Calculated properties

At the r2SCAN+rVV10 level, the reaction B-N + CH3OH → B-OCH3 + H-N of one molecule with one B-N bond in amorphous SiBCN with 8% H (modelled as Si28B24N54C8H10) (at one 1.44 Å bond picked as typical, with the attacked B bonded to 2 N and 1 C, and the leaving N to 2 B and 1 Si at angles of 117° and 121° to the bond, in the product) (remark: the glass is a bond-switching model; the attacked bond doesn't fully break) shows a B···N separation of the attacked centre and the leaving atom of 1.71 Å, a separation between the B under attack and the incoming molecule's O of 1.44 Å, a r(O_mol···H_transferred) of 3.33 Å and a leaving N–transferred H separation of 1.04 Å.